According to DD-RSH-CAM with spin-orbit coupling, beta-GaS (P6_3/mmc, No. 194) has a calculated minimum direct energy gap less the fundamental gap with the dielectric-dependent range-separated hybrid DD-RSH-CAM of 0.71 eV. At the DD-RSH-CAM with spin-orbit coupling level, AgBiO2 (P2_1/m, No. 11) shows a calculated minimum direct energy gap less the fundamental gap with the dielectric-dependent range-separated hybrid DD-RSH-CAM of 0.49 eV. At the DD-RSH-CAM with spin-orbit coupling level, BeHfN2 (P3m1, No. 156) shows a calculated minimum direct energy gap less the fundamental gap with the dielectric-dependent range-separated hybrid DD-RSH-CAM of 0.81 eV. According to DD-RSH-CAM with spin-orbit coupling, LiCaCuSiS4 (I-4, No. 82) has a calculated minimum direct energy gap less the fundamental gap with the dielectric-dependent range-separated hybrid DD-RSH-CAM of 0.00 eV. At the DD-RSH-CAM with spin-orbit coupling level, Pb2CdS3 (P-3m1, No. 164) shows a calculated minimum direct energy gap less the fundamental gap with the dielectric-dependent range-separated hybrid DD-RSH-CAM of 0.00 eV. According to DD-RSH-CAM with spin-orbit coupling, Mg2ZnO3 (Immm, No. 71) has a calculated minimum direct energy gap less the fundamental gap with the dielectric-dependent range-separated hybrid DD-RSH-CAM of 0.41 eV. According to DD-RSH-CAM with spin-orbit coupling, Cu2BeTiSe4 (P-42m, No. 111) has a calculated minimum direct energy gap less the fundamental gap with the dielectric-dependent range-separated hybrid DD-RSH-CAM of 0.30 eV. At the DD-RSH-CAM with spin-orbit coupling level, HfSnO4 (Pmmm) shows a calculated minimum direct energy gap less the fundamental gap with the dielectric-dependent range-separated hybrid DD-RSH-CAM of 0.00 eV. According to DD-RSH-CAM, sillimanite (Al2SiO5) (Pnma) has a calculated minimum direct energy gap less the fundamental gap with the dielectric-dependent range-separated hybrid DD-RSH-CAM of 0.14 eV. According to DD-RSH-CAM, B2O3 (Cc, No. 9) has a calculated minimum direct energy gap less the fundamental gap with the dielectric-dependent range-separated hybrid DD-RSH-CAM of 0.07 eV. At the DD-RSH-CAM with spin-orbit coupling level, BeSi3As2 (I-4m2, No. 119) shows a calculated minimum direct energy gap less the fundamental gap with the dielectric-dependent range-separated hybrid DD-RSH-CAM of 0.00 eV. At the DD-RSH-CAM with spin-orbit coupling level, tetragonal perovskite TiSnO3 (P4mm, No. 99) shows a calculated minimum direct energy gap less the fundamental gap with the dielectric-dependent range-separated hybrid DD-RSH-CAM of 0.87 eV. According to DD-RSH-CAM with spin-orbit coupling, In2Se2S (P6_1, No. 169) has a calculated minimum direct energy gap less the fundamental gap with the dielectric-dependent range-separated hybrid DD-RSH-CAM of 0.06 eV. At the DD-RSH-CAM level, Be10O7N2 (P3m1, No. 156) shows a calculated minimum direct energy gap less the fundamental gap with the dielectric-dependent range-separated hybrid DD-RSH-CAM of 1.25 eV. According to DD-RSH-CAM with spin-orbit coupling, Tl3LaS3 (R-3, No. 148) has a calculated minimum direct energy gap less the fundamental gap with the dielectric-dependent range-separated hybrid DD-RSH-CAM of 0.12 eV. At the DD-RSH-CAM with spin-orbit coupling level, Zn2BeTe2Se (Cmc2_1, No. 36) shows a calculated minimum direct energy gap less the fundamental gap with the dielectric-dependent range-separated hybrid DD-RSH-CAM of 0.06 eV. According to DD-RSH-CAM with spin-orbit coupling, GaAl3Sb4 (P-43m, No. 215) has a calculated minimum direct energy gap less the fundamental gap with the dielectric-dependent range-separated hybrid DD-RSH-CAM of 0.19 eV. At the DD-RSH-CAM with spin-orbit coupling level, Sb(BO3)(TeO3) (P21) shows a calculated minimum direct energy gap less the fundamental gap with the dielectric-dependent range-separated hybrid DD-RSH-CAM of 0.17 eV. At the DD-RSH-CAM with spin-orbit coupling level, PbMgSi2O6 (C2/c, No. 15) shows a calculated minimum direct energy gap less the fundamental gap with the dielectric-dependent range-separated hybrid DD-RSH-CAM of 0.00 eV. According to DD-RSH-CAM with spin-orbit coupling, TlSrHfTaO6 (P4/nmm, No. 129) has a calculated minimum direct energy gap less the fundamental gap with the dielectric-dependent range-separated hybrid DD-RSH-CAM of 0.53 eV. At the DD-RSH-CAM with spin-orbit coupling level, KTl2LaS3 (P2_1/m, No. 11) shows a calculated minimum direct energy gap less the fundamental gap with the dielectric-dependent range-separated hybrid DD-RSH-CAM of 0.23 eV. According to DD-RSH-CAM with spin-orbit coupling, β-CuAlO2 has a calculated minimum direct energy gap less the fundamental gap with the dielectric-dependent range-separated hybrid DD-RSH-CAM of 0.00 eV. According to DD-RSH-CAM, 6H-SiC (P63mc) has a calculated minimum direct energy gap less the fundamental gap with the dielectric-dependent range-separated hybrid DD-RSH-CAM of 1.22 eV. At the DD-RSH-CAM with spin-orbit coupling level, AgMgBe2AlTe5 (P1, No. 1) shows a calculated minimum direct energy gap less the fundamental gap with the dielectric-dependent range-separated hybrid DD-RSH-CAM of 0.39 eV. At the DD-RSH-CAM with spin-orbit coupling level, ZnIn2HfN4 (Pmn2_1, No. 31) shows a calculated minimum direct energy gap less the fundamental gap with the dielectric-dependent range-separated hybrid DD-RSH-CAM of 0.39 eV. At the DD-RSH-CAM with spin-orbit coupling level, Ag2CuPO4 (P1, No. 1) shows a calculated minimum direct energy gap less the fundamental gap with the dielectric-dependent range-separated hybrid DD-RSH-CAM of 0.56 eV. At the DD-RSH-CAM with spin-orbit coupling level, Cu2ZnGaAlSe5 (P1, No. 1) shows a calculated minimum direct energy gap less the fundamental gap with the dielectric-dependent range-separated hybrid DD-RSH-CAM of 0.00 eV. According to DD-RSH-CAM with spin-orbit coupling, Sr3PbS4 (I4/mmm, No. 139) has a calculated minimum direct energy gap less the fundamental gap with the dielectric-dependent range-separated hybrid DD-RSH-CAM of 0.00 eV. According to DD-RSH-CAM with spin-orbit coupling, AgTaO3 (R-3, No. 148) has a calculated minimum direct energy gap less the fundamental gap with the dielectric-dependent range-separated hybrid DD-RSH-CAM of 0.06 eV. According to DD-RSH-CAM with spin-orbit coupling, TaOBr3 (P4_2/m, No. 84) has a calculated minimum direct energy gap less the fundamental gap with the dielectric-dependent range-separated hybrid DD-RSH-CAM of 0.01 eV. At the DD-RSH-CAM with spin-orbit coupling level, CsLaIn4I8 (P1, No. 1) shows a calculated minimum direct energy gap less the fundamental gap with the dielectric-dependent range-separated hybrid DD-RSH-CAM of 0.14 eV. At the DD-RSH-CAM with spin-orbit coupling level, ZnBe2O3 (Cmc2_1, No. 36) shows a calculated minimum direct energy gap less the fundamental gap with the dielectric-dependent range-separated hybrid DD-RSH-CAM of 0.00 eV.